Simulation summary

Within rev-vdW-DF2, Al(dmap)Cl adsorbed on Al-terminated NiAl(100) (dmap: 1-dimethylamino-2-propoxide) (remark: this method missed its lab check) is found to have an energy of formation with respect to Al(s), CH4(g), H2O(g), NH3(g), HCl(g) and H2(g) of -0.25 eV.